According to r2SCAN, a dilute Mg solute in cubic TiAl<sub>3</sub> (remark: it replaces Ti; with a chemical potential of -1.63 eV for the replaced atom) has a heat of solution ΔH<sub>sol</sub> from the pure element of 0.13 eV.
At the r2SCAN level, a dilute Cu solute in W<sub>7</sub>Mo (No. 229) (remark: it replaces W; with a chemical potential of 0.0 eV for the replaced atom) shows a heat of solution ΔH<sub>sol</sub> from the pure element of 1.46 eV.
At the r2SCAN level, the dilute point defect C<sub>Si</sub> in type-I clathrate Ba<sub>4</sub>Si<sub>23</sub> (remark: with a chemical potential of 0.0 eV for the replaced atom) shows a heat of solution ΔH<sub>sol</sub> from the pure element of 0.90 eV.
At the r2SCAN level, a dilute Si solute in ScCo3C (Pm-3m) (remark: it replaces Sc; with a chemical potential of -0.83 eV for the replaced atom) shows a heat of solution ΔH<sub>sol</sub> from the pure element of 0.31 eV.